First-principles data

optB88-vdW on rev-vdW-DF2 geometries gives an ordered monolayer of the carboxylic acid C13H23F3O2 (R-COOH → RCOO* + H*, R = 12,12,12-trifluorododecyl, H* on a surface anion) on TiO2(101) (anatase, clean surface) (coverage 3.45 molecules nm⁻², 2 per surface cell) (remark: this kind of calculation missed its lab check; such changes were mostly too negative) a work function shift relative to the uncoated surface, from the vacuum potential step in the absence of band bending of -0.35 eV.